Crystal	Space group	System	Theory	Remark	Result
Sn2Si5C	Pm	neutral C vacancy, 32-atom cell, from the pure elements	DFT-HSE06	doubtful: it includes the strain energy of another functional's geometry	E_form -4.1 eV
MnGa2S2Se2	No. 5	silicon-for-gallium substitution (site 1 of 2), sublattice concentration 1/10	PBEsol+DMFT	-	maximum long-time d-shell magnetic moment in the paramagnetic phase 4.776 μB; largest unscreened (instantaneous) d-shell local moment 4.800 μB
SrCdNi6O8	No. 200	-	DFT-HSE06	doubtful: it includes the strain energy of another functional's geometry	formation energy referenced to the Pm-3n phases of CdNi3O4 and SrNi3O4 -5.690 meV/atom
dititanium carbide	No. 62	(1 0 0) surface plane, 14.9 Å thick layer	DFT-HSE06	-	mean density of states in a window of roughly ±0.2 eV centred on E_F 0.538 states/eV per atom
Pt2PdSi4	No. 166	neutral interstitial nitrogen, 28-atom supercell	DFT-HSE06	-	mean density of states in a window of roughly ±0.4 eV centred on E_F 0.258 states/eV per atom
ordered Cd0.6Hg0.4S	No. 44	-	DFT-PBEsol	doubtful: the gap is so narrow that the bands may be inverted	effective mass of electrons 0.04 m₀
K2RuF2Cl4	C2/m	-	N12	-	maximum local spin moment 1.486 μB
RhZn2Al6	No. 189	-	DFT (LDA)	doubtful: it includes the strain energy of another functional's geometry	ΔH_f -0.2 eV atom⁻¹
RbAcIn2Br6	R3	Hg substituting for In (site 1 of 2), 1 in 6	B3PW91	-	calculated widest band gap in the vicinity of the Fermi level 2.764 eV; calculated occupied-unoccupied gap 1.259 eV; net spin magnetic moment per cell 1 μB; maximum local spin moment 0.402 μB
La3Au8Al3	No. 2	neutral aluminum vacancy defect (5-fold site), 28-atom supercell	DFT-r2SCAN	-	mean density of states in a window of roughly ±0.4 eV centred on E_F 0.507 states/eV per atom
Ru3Co2Ni2	No. 166	(10-11) surface plane, 8.9 Å thick layer	DFT-PBEsol	-	γ_surf 2.9 J m-2
PtCu5	No. 8	neutral copper-on-platinum antisite defect, 36-site supercell, μ_Cu at the Cu-rich limit	optB88-vdW	doubtful: it includes the strain energy of another functional's geometry	E_form -0.1 eV
Rb2AcOsO6	Fm-3m	(110) surface, 12.3 Å film	rMS-RPBEl	-	mean density of states in a window of roughly ±0.2 eV centred on E_F 0.553 states/eV per atom
CrB-type scandium monosilicide	No. 63	iron-for-scandium substitution, sublattice concentration 1/14	DFT-PBEsol	-	substitutional energy 2.5 eV
KAgCl3	C2/c	Sr substituting for K, 1 in 6	DFT-HSE06	-	calculated widest band gap in the vicinity of the Fermi level 3.001 eV; calculated occupied-unoccupied gap 0.000 eV; net spin magnetic moment per cell 1 μB; maximum local spin moment 0.298 μB
Ca4SnP	No. 123	(1 0 1) surface plane, 4.1 Å thick layer	DFT-HSE06	-	mean density of states in a window of roughly ±0.2 eV centred on E_F 0.548 states/eV per atom